DFT results

SnSi$_{11}$ in #25 by DFT-r2SCAN => atomic volume 21 A^3/atom
HfO2 in P42/nmc, (100) surface, 7.2 Å film by DFT-PBE => theoretical direct band gap 3.900 eV; vs experiment: bulk HfO2 (phase not stated): smallest direct gap 5.9 eV
(11$\bar{2}$0)-oriented Y$_2$Pt$_2$BiSb surface in #160, 7.1-Å-thick slab by DFT-PBE (remark: doubtful) => E$_{vac}$ − E$_F$ 3.7 eV
Ni$_2$STe in #160, two-dimensional (2D) nanosheet, number of layers: 2 by DFT (LDA) => theoretical band gap 0.0 eV
CuAg$_2$TaSe$_4$ in #111 by DFT-PBE (remark: doubtful: it includes the strain energy of another functional's geometry) => alloy formation enthalpy from the P$\bar{4}$3m parent compounds Cu$_3$TaSe$_4$ and Ag$_3$TaSe$_4$ -6.040 meV per atom
TiGeSi in F222, (110) surface, 6.4 Å film by PET-OMat-S (machine-learned potential) => E$_{surf}$ 1.5 J m⁻²
(11$\bar{2}$0)-oriented ferroelectric LiNbO$_3$ surface in #161, 10.4-Å-thick slab by DFT-r2SCAN => ionization potential (IP) 7.0 eV
LaIn3, (111) film, about 8 Å thick, with Cd for the outermost In by DFT-PBEsol => E$_{vac}$ − E$_F$ 3.2 eV